Computed values

| crystal | case | theory | remark | result |
|---|---|---|---|---|
| solid Fe(C11H11ClSi) (C11H11ClSi has SMILES C[Si](Cl)(c1ccc[cH-]1)c1ccc[cH-]1) | molecular crystal, space group Cc, Z = 2×2 in the conventional C-centred cell | rev-vdW-DF2 | this method missed its lab check on differences between like compounds; melting and decomposition are ignored; this method overstates metal-organics' vapor pressures, on average over tenfold; this functional's sublimation energies depend on the pseudopotentials | log10 vapour pressure (Pa) at 25 °C -1.5; log10 vapour pressure (Pa) at 50 °C -0.2; log10 vapour pressure (Pa) at 100 °C 1.8; log10 vapour pressure (Pa) at 150 °C 3.4; solid–vapour equilibrium temperature at 1 Torr 382 K |
| solid Pt(C8H8F6NO2)2 (C8H8F6NO2 has SMILES COCCN=C(C=C([O-])C(F)(F)F)C(F)(F)F) | molecular crystal, P-1, Z = 2 per primitive cell, hypothetical packing taken from the Pd analogue, ordered model of a disordered structure | PBE0-D4//rev-vdW-DF2 | the same calculation in rev-vdW-DF2 missed its lab check on differences between like compounds; melting and decomposition are ignored; this method overstates metal-organics' vapor pressures, on average over tenfold | log10 vapour pressure (Pa) at 25 °C -0.3; log10 vapour pressure (Pa) at 75 °C 2.6; log10 vapour pressure (Pa) at 125 °C 4.7; log10 vapour pressure (Pa) at 175 °C 6.3; solid–vapour equilibrium temperature at 1 Torr 339 K |
| solid Zr(C7H7)(C5H4Me) (C7H7 has SMILES C1=CC=C[CH-]C=C1) | crystal of discrete molecules packed in P21/c, 4 f.u. in the primitive cell | r2SCAN+rVV10//rev-vdW-DF2 | the same calculation in rev-vdW-DF2 missed its lab check on differences between like compounds; melting and decomposition are ignored; a very soft mode may overstate the entropy and pressure | log10 vapour pressure (Pa) at 50 °C -1.3; log10 vapour pressure (Pa) at 100 °C 1.0; log10 vapour pressure (Pa) at 150 °C 2.7 |
| solid Fe2(C4H14NSi2)4 (C4H14NSi2 has SMILES C[SiH](C)[N-][SiH](C)C) | molecular crystal, space group P-1, 1 formula unit per primitive cell | rev-vdW-DF2 | this method missed its lab check on differences between like compounds; melting and decomposition are ignored; this method overstates metal-organics' vapor pressures, on average over tenfold; the crystal's bond lengths may be wrong, to judge by measurements; this functional's sublimation energies depend on the pseudopotentials | log10 vapour pressure (Pa) at 25 °C -9.0; log10 vapour pressure (Pa) at 150 °C -0.4; log10 vapour pressure (Pa) at 200 °C 1.7; log10 vapour pressure (Pa) at 250 °C 3.5; solid–vapour equilibrium temperature at 1 Torr 484 K |
| solid Y(hfac)3(C4H6N2)2 (C4H6N2 has SMILES Cn1ccnc1) | molecular crystal, C2/c, Z = 2 per primitive cell, hypothetical packing taken from the Dy analogue, ordered model of a disordered structure | r2SCAN+rVV10//rev-vdW-DF2 | the same calculation in rev-vdW-DF2 missed its lab check on differences between like compounds; melting and decomposition are ignored; a very soft mode may overstate the entropy and pressure | log10 vapour pressure (Pa) at 25 °C -9.6; log10 vapour pressure (Pa) at 75 °C -4.9; log10 vapour pressure (Pa) at 125 °C -1.5; log10 vapour pressure (Pa) at 175 °C 1.2; solid–vapour equilibrium temperature at 1 Torr 468 K |